transition-state theory on r²SCAN+rVV10 (no better than guessing on published processes) run on clean Cu(111) vs. amorphous SiO2 with 4.1 OH/nm², initial uptake of pentakis(dimethylamido)tantalum after the inhibitor acetic acid (100 Pa; a layer with a one-molecule gap in each cell wherever it stays), p_precursor = 10 Pa (remark: this method missed its lab check on sticking probabilities; first steps on ideal surfaces, not a film's selectivity; one patch of a glass that a learned potential made; the slab has a lower form; this approach missed its lab check on selectivity; uptake on Cu(111) is rough; uptake on SiO2 is rough) finished: log10 of the uptake rate on Cu(111) over that on SiO2 (150 °C) = -12.6, log10 of the uptake rate on Cu(111) over that on SiO2 (250 °C) = -9.7